First-principles data

We ran DFT (r2SCAN) on an O atom (bonded to 3 In; 2.80 Å from the defect) at an O vacancy (charge +2; the missing O was bonded to 1 In and 2 Ga; nearest metals In at 2.4 Å, Ga at 2.9 Å, In at 3.3 Å, Ga at 3.4 Å and Ga at 3.5 Å) in amorphous In-Ga-O with In:Ga = 1:1 (remark: such values missed their lab check; a learned potential made the glass; includes a lasting rearrangement of the glass) and found that its quadrupole coupling C_Q of ¹⁷O is 6.05 MHz and its field-gradient asymmetry η is 0.24. When the reaction ScCp3(g) + 5/2 SiH2Cl2(g) → ScSi(s) + 3 CpH(g) + 3/2 SiHCl3(g) + 1/2 HCl(g) is calculated with ωB97M-V with measured sublimation enthalpies and rev-vdW-DF2's formation energy of the solid (remark: this method missed its lab check), the reaction enthalpy at 298 K is 1.78 eV. We ran DFT (PBEsol) on the band of the bend of CH bonded to two C and Ru (mixed with the skeletal bend at Ru bonded to 10 C; skeletal bend at CH bonded to two C and two Ru; the 6th highest in wavenumber of 6 such; one mode per cell) at the reacting site after the step RuCp2 → C10H9Ru* + H* (RuCp2 dissociates at a C-H bond of a ring) on adsorbate-free Ru(0001) (computational cell 1.0 nm² in area) (remark: such values missed their lab check in r2SCAN+rVV10; the product may have lower forms) and found that its harmonic wavenumber is 771 cm-1. We ran RPBE//rev-vdW-DF2 on the reaction Co(EtCp)2(g) + 5 HCHO(g) → Co(s) + 2 cyclo[C(CHCH3)CHCHCHCH](g) + 5 CO(g) + 6 H2(g) (remark: this method missed its lab check, putting depositions too far uphill) and found that its electronic reaction energy is 3.25 eV, its reaction free energy with each gas at 1 bar (200 °C) is -2.35 eV, its reaction free energy with each gas at 1 bar (300 °C) is -3.28 eV and its reaction free energy with each gas at 1 bar (400 °C) is -4.22 eV. When interstitial B at the metastable form of the Σ5 (310)[001] symmetric tilt grain boundary in θ-CuAl2 (areal solute density 1/0.91 nm⁻²) is calculated with DFT (PBEsol) (remark: not checked against measurements; on the faces it's nearly two separate defects; the fracture surfaces are metastable), the Rice-Wang change in the work of separation per solute atom (negative if embrittling) (solute at its most stable site on either fracture surface) is -0.02 eV. We ran DD-r2SCAN on the point defect Pd_Zr in monoclinic zirconium dioxide [P2₁/c] (total magnetization (μB): 1 for q = -1, 0 for q = -2, metastable minimum for q = -1) (remark: such values missed their lab check) and found that its vertical emission energy if radiative (electron capture at charge -1) is 2.23 eV and its vertical photoionization energy (electron release from charge -2) is 4.69 eV. We ran PBEsol on rescaled r2SCAN geometries on brittle cleavage parallel to the (111) crystallographic plane of magnesium aluminate [Fd-3m] (spinel structure, a corrugated cut whose sides interlock by 0.65 Å, with Mg outermost on one side and O on the other) (remark: not checked against measurements; may depend on the slab's thickness) and found that its relaxed work of separation (both faces together, in the 1×1 cell) is 5.26 J/m². When a Ga atom (neighbours O at 1.85, 1.86 and 1.93 Å; H at 1.58 Å; nearest metal In at 3.05 Å; 1.58 Å from the defect) at an O vacancy holding one H (charge +1; as H on metal; the missing O was bonded to 2 In and 1 Ga; nearest metals Ga at 1.8 Å, In at 2.5 Å, In at 2.5 Å, Zn at 3.2 Å and In at 3.6 Å) in a-InGaZnO (In:Ga:Zn = 5:1:6) is calculated with LAK ΔSCF on r2SCAN geometries (remark: not checked against measurements; a learned potential made the glass; without the cell's charged background, about 0.2 eV higher per unit of positive charge), the core-level Ga 2p binding-energy shift (relative to its element's mean in the defect-free film) is 0.14 eV.